{"formula": "zinc-blende GaAs", "sg": "F-43m", "case": "Be on Ga's site next to O on As's site, charge -1, spin 1/2, about Cs symmetry, nucleus: As with 4 Ga at 2.44 to 2.46 Å, 2.46 Å from the atom with the most spin", "xc": "DD-PBE0 on HSE06 geometries", "remark": "this charge is never the stable one", "quadrupole coupling constant e²qQ/h of ⁷⁵As [MHz]": 19.8, "spin-up minus spin-down electron count in the atom's Voronoi cell [electrons]": 0.060}